Task: estimate the HSE06 hybrid DFT result for Zn5Te4S [Imm2].
Answer: computed minimum direct band gap 1.89 eV, computed electronic band gap E_g with SOC included 1.69 eV, density ρ 5.34 g/cm3 and E_hull (compound itself excluded from the hull) 30 meV/atom

Task: estimate the r2SCAN meta-GGA result for NiMo₁₇N₃₆ [R3m].
Answer: computed band gap 0.08 eV

Task: estimate the the study of a defect in DD-RSH-CAM (with r²SCAN+rVV10's lattice and size correction) result for an interstitial hydrogen atom (Hᵢ) in beta-gallium selenide.
Answer: DD-RSH-CAM acceptor transition level of the defect relative to the valence band maximum 1.03 eV, DD-RSH-CAM energy separation between the deepest defect level and the nearer of the VBM and CBM 1.03 eV, depth of the hydrogen interstitial donor level below the conduction band edge, from DD-RSH-CAM 1.15 eV and DD-RSH-CAM formation energy of H_i⁺ at the VBM referenced to H₂ gas 0.87 eV

Q: What does rev-vdW-DF2 give for NdIrI [R-3m] (remark: 4f moments left out)?
A: The net magnetic moment μ is 0.00 μ_B/atom.

Task: estimate the r2SCAN meta-GGA result for the (100) facet of Mn₅Ga₂Al [I4/mmm].
Answer: electron work function 4.47 eV

Task: estimate the r2SCAN meta-GGA result for Y₁₆FeW₇O₄₈ [P1].
Answer: density ρ 6.31 g/cm3, E_hull (compound itself excluded from the hull) 24 meV/atom and cohesion energy 6.86 eV atom⁻¹

Q: What does r2SCAN meta-GGA give for the (01-13) surface of Ta4W2Mo3 [P-3m1]?
A: The specific surface energy is 3.04 J/m^2.

Task: estimate the r²SCAN+U+rVV10 result for vivianite-type Ni₃(PO₄)₂·8H₂O.
Answer: E_form -1.43 eV atom⁻¹